Within DD-PBE0 on HSE06 geometries, the B_{Ga}-Ga_{As} associate in gallium monoarsenide (charge +1, spin 1/2, about Cs symmetry, nucleus: As with 4 Ga at 2.44 to 2.47 Å, 4.04 Å from the atom with the most spin, mean of 2 alike) (remark: probably depends on the cell's size) is found to have an eQV_zz/h at the ⁷⁵As nucleus of 18.2 MHz and an integrated spin magnetization in the atom's Voronoi volume of 0.067 electrons.